{"formula": "Hf2O3S", "sg": "Pcca", "case": "(010) surface", "xc": "DFT (r2SCAN)", "surface energy γ [J m-2]": 0.44}